First-principles data

| crystal | symmetry | system | functional | remark | result |
|---|---|---|---|---|---|
| InGaP2 | P3m1, no. 156 | - | GFN1-xTB (tight binding) | - | lowest optical phonon at the zone centre (negative if imaginary) 40.59 cm⁻¹ |
| PbCo2ZrO6 | P4/mmm, no. 123 | - | SevenNet-0 (machine-learned potential) | - | lowest optical phonon at the zone centre (negative if imaginary) -222.1 cm⁻¹ |
| FeSe | P4/nmm, no. 129 | -1.5% uniaxial strain along [110] | optB88-vdW | doubtful | lowest optical phonon at the zone centre (negative if imaginary) 129.5 cm⁻¹ |
| B2 RuAl | - | +3% biaxial strain in the (001) plane, other dimensions held | PBE | - | lowest optical phonon at the zone centre (negative if imaginary) 271.4 cm⁻¹ |
| B2 FeAl | - | -1.2% biaxial strain in the (001) plane | PBE | - | lowest optical phonon at the zone centre (negative if imaginary) 351.1 cm⁻¹ |
| chalcopyrite CuBS2 | - | +2.4% biaxial strain in the (001) plane | PBEsol | - | lowest optical phonon at the zone centre (negative if imaginary) 89.72 cm⁻¹; mean electronic relative permittivity 8.492; long-wavelength refractive index (mean over directions) 2.914 |
| CaAl2TiO6 | I-42m | - | SevenNet-l3i5 (machine-learned potential) | - | lowest optical phonon at the zone centre (negative if imaginary) -287.4 cm⁻¹ |
| HfTi2VSi4 | Pmmm | - | PET-OMat-S (machine-learned potential) | - | lowest optical phonon at the zone centre (negative if imaginary) -38.69 cm⁻¹ |
| Mg3Bi2 | P-3m1, no. 164 | on the lattice of Mg3Sb2 | vdW-DF-C09 | - | lowest optical phonon at the zone centre (negative if imaginary) 62.11 cm⁻¹ |
| ReNi2Si | Fm-3m, no. 225 | - | PBEsol | - | lowest optical phonon at the zone centre (negative if imaginary) 163.4 cm⁻¹ |
| HgCdSe2 | P3m1, no. 156 | - | MACE-MPA-0 (machine-learned potential) | - | lowest optical phonon at the zone centre (negative if imaginary) 28.62 cm⁻¹ |
| CaZn2S2Te | Imm2, no. 44 | - | PBE | - | lowest optical phonon at the zone centre (negative if imaginary) 35.74 cm⁻¹ |